| Compound | Symmetry | System | Method | Remark | ¹⁷O principal hyperfine coupling constant (smallest in magnitude) [MHz] | Intermediate-magnitude principal value of the ¹⁷O hyperfine tensor [MHz] | Oxygen-17 hyperfine interaction tensor eigenvalue farthest from zero [MHz] | Core spin-polarisation contribution to A_iso(¹⁷O) [MHz] |
|---|---|---|---|---|---|---|---|---|
| wurtzite ZnO | - | substitutional Rh on the Zn site (Rh_Zn), charge 0, spin 3/2, about C3v symmetry, nucleus: O with 4 Zn at 1.96 to 1.98 Å, 5.01 Å from the atom with the most spin, mean of 6 alike | HSE06 hybrid DFT | - | -0.70 | -0.72 | -1.33 | 0.09 |
| monoclinic HfO2 | - | La–W complex (La_Hf–W_Hf), charge 0, spin 1/2, about C1 symmetry, nucleus: O with 1 W at 1.93 Å, 1 Hf at 2.09 Å and 1 La at 2.44 Å, 1.93 Å from the atom with the most spin | HSE06 hybrid DFT | - | 8.57 | 10.6 | -18.3 | 5.07 |
| A-type La2O3 | - | Si–Sr complex (Si_La–Sr_La), charge +1, spin 1/2, about C1 symmetry, nucleus: O with 1 Si at 1.65 Å and 2 La at 2.62 to 2.73 Å, 2.8 Å from the atom with the most spin | HSE06 hybrid DFT | a lower, rearranged state exists | -1.53 | -1.85 | -30.7 | 8.02 |
| rutile SnO2 | P42/mnm | substitutional Sc on the Sn site (Sc_Sn), charge 0, spin 1/2, about Cs symmetry, nucleus: O with 2 Sn at 2.03 to 2.05 Å and 1 Sc at 2.09 Å, 2.95 Å from the atom with the most spin, mean of 2 alike | HSE06 hybrid DFT | - | 0.34 | 0.45 | -12.3 | 3.37 |
| m-ZrO2 | - | substitutional Sr on the Zr site (Sr_Zr), charge -1, spin 1/2, about C1 symmetry, nucleus: O with 1 O at 2.09 Å and 4 Zr at 2.20 to 2.44 Å, 2.09 Å from the atom with the most spin | HSE06 hybrid DFT | this charge is never the stable one | -11.6 | -12.7 | -214 | 57.8 |
| rutile GeO2 | - | substitutional Tc on the Ge site (Tc_Ge), charge +1, spin 1, about C2h symmetry, nucleus: O with 3 Ge at 1.88 to 1.91 Å, 3.45 Å from the atom with the most spin, mean of 4 alike | HSE06 hybrid DFT | the ground state is unsure | -2.81 | -3.50 | -5.02 | 0.44 |
| alpha-quartz SiO2 | P3221 | Hf on Si's site next to Zr on Si's site, charge -1, spin 1/2, about C1 symmetry, nucleus: O with 1 Si at 1.59 Å and 1 Hf at 1.95 Å, 4.65 Å from the atom with the most spin | HSE06 hybrid DFT | a lower, rearranged state exists | -17.4 | -17.6 | -25.9 | 1.84 |
| InGaZnO4 | P2/m | substitutional Au on the Ga site (Au_Ga), Ga and Zn ordered in rows, charge -1, spin 1/2, about Cs symmetry, nucleus: O with 1 Ga at 1.91 Å, 2 Zn at 2.03 Å and 1 Au at 2.14 Å, 2.14 Å from the atom with the most spin | HSE06 hybrid DFT | - | -32.7 | -32.8 | -90.4 | 15.8 |
| cubic Y2O3 | - | Hf–Zr complex (Hf_Y–Zr_Y), charge +1, spin 1/2, on the Y site with 6 O at a mean 2.28 Å and the Y site with 6 O at a mean 2.28 Å, about C1 symmetry, nucleus: O with 1 Zr at 2.13 Å and 3 Y at 2.26 to 2.33 Å, 2.13 Å from the atom with the most spin | HSE06 hybrid DFT | - | -4.27 | -4.94 | -20.6 | 3.10 |
| corundum (Al2O3) | - | interstitial Ta atom (Ta_i), charge -1, spin 1, about C1 symmetry, nucleus: O with 4 Al at 1.82 to 2.14 Å, 3.23 Å from the atom with the most spin | HSE06 hybrid DFT | this charge is never the stable one; the ground state is unsure | -19.5 | -19.7 | -26.6 | 1.36 |
| sinoite (Si2N2O) | - | substitutional Ni on the Si site (Ni_Si), charge 0, spin 2, about C1 symmetry, nucleus: O with 1 Si at 1.60 Å and 1 Ni at 1.77 Å, 1.77 Å from the atom with the most spin | HSE06 hybrid DFT | - | -13.4 | -16.9 | -27.1 | 7.76 |
| beta-Ga2O3 | C2/m | Cl–Li complex (Cl_O–Li_Ga), charge 0, spin 1/2, on the Ga site with 4 O at a mean 1.84 Å and the O site with 3 Ga at a mean 1.91 Å, about C1 symmetry, nucleus: O with 3 Ga at 1.86 to 2.02 Å, 2.45 Å from the atom with the most spin | HSE06 hybrid DFT | - | -11.7 | -11.7 | -94.3 | 23.4 |
| HfZrO4 | Pc | F on O's site next to Ti on Hf's site, polar orthorhombic phase, Hf and Zr in alternate (001) planes, charge +2, spin 1/2, on the O site with 1 Hf and 2 Zr at a mean 2.11 Å, about C1 symmetry, nucleus: O with 2 Hf at 2.06 to 2.11 Å and 1 Zr at 2.19 Å, 2.78 Å from the atom with the most spin | HSE06 hybrid DFT | - | 0.02 | 0.18 | -13.6 | 3.74 |
| MgO | Fm-3m | Ga–H complex (Ga_Mg–H_i), charge -1, spin 1/2, about C3v symmetry, nucleus: O with 6 Mg at 2.03 to 2.19 Å and 1 H at 2.09 Å, 3.7 Å from the atom with the most spin | HSE06 hybrid DFT | this charge is never the stable one | -18.4 | -18.4 | -30.0 | 2.88 |
| HfSiO4 | I41/amd | substitutional vanadium on the Hf site, charge -2, spin 3/2, about C2v symmetry, nucleus: O with 1 Si at 1.60 Å, 1 Hf at 2.16 Å and 1 V at 2.22 Å, 2.22 Å from the atom with the most spin, mean of 2 alike | HSE06 hybrid DFT | - | -4.75 | -5.62 | -6.98 | 0.03 |
| rutile TiO2 | - | Al–H complex (Al_Ti–H_i), charge +1, spin 1/2, about C1 symmetry, nucleus: O with 3 Ti at 1.90 to 2.12 Å, 2.73 Å from the atom with the most spin | HSE06 hybrid DFT | - | -0.54 | -0.91 | -16.2 | 4.25 |
| ZrSiO4 | I41/amd | La on Zr's site next to interstitial H, charge +2, spin 1, about C1 symmetry, nucleus: O with 1 Si at 1.64 Å and 2 Zr at 2.15 to 2.79 Å, with the most spin | HSE06 hybrid DFT | the defect's images may have set the spin's place | 31.3 | 31.9 | -123 | 43.5 |